1. CuAu-ordered CuAlSe2, uniaxially strained by +0.8% along [110]: rVV10 frequency of the lowest Γ-point optical mode (negative values denote imaginary frequencies) 12.95 cm-1
2. W3MoS2Se6 (P3m1), +1.5% biaxial strain in the (0001) plane, other dimensions held: r²SCAN+D3(BJ) E(ε) − E(0) 7.000 meV atom⁻¹, average in-plane stress (tensile positive) 3.661 GPa
3. Ba2Fe2Rh2BiAs3 (C2, No. 5): r2SCAN frequency of the lowest Γ-point optical mode (negative values denote imaginary frequencies) 62.19 cm-1
4. LaAgMg5 (P4/mmm): WC formation energy per atom -0.07 eV/atom
5. Mg2Ge2As3P (C2, No. 5): r2SCAN calculated density 3.893 g cm⁻³, average distance from each atom to its closest neighbor 2.428 angstrom, a 12.41 angstrom, lattice constant b 5.932 angstrom, unit-cell parameter c 5.891 angstrom, ∠(a, c) of the conventional cell 117.9 deg
6. BeCuGaS3 (Cm, No. 8): HSE06 calculated energy band gap 2.57 eV
7. rock-salt GaTe (Fm-3m, No. 225): optPBE-vdW density of states within about 0.2 eV of the Fermi energy 0.455 states/eV per atom, average electron speed at the Fermi level 10.14 10⁵ m/s
8. GeBr4 (I-42m, No. 121), at the lattice parameters of SiBr4: HSE06+D3 calculated energy band gap 4.42 eV
9. Mg2LiInSe4 (Cm, No. 8): HSE06 average volume per atom 26.3 Å³/atom
10. Ta2As3P (P1): r2SCAN average volume per atom 17.5 Å³/atom
11. CsAlTe2 (C2/c): HSE06 calculated energy band gap 2.83 eV
12. BaAu3In (I4mm): vdW-DF3-opt2 density of states within about 0.2 eV of the Fermi energy 0.398 states/eV per atom